When the removal of one surface atom as PdCl2(g) on Cl adsorbed on clean Pd(100), coverage 3.3 nm⁻² (A = 1.21 nm² per surface cell) is calculated with rev-vdW-DF2//r²SCAN+rVV10 (remark: not checked against measurements; an upper bound; its electronic state is in doubt; r2SCAN+rVV10's magnetism here may be an artefact), the removal energy (at the easiest site found, with any ligands taken from the surface) is 5.68 eV.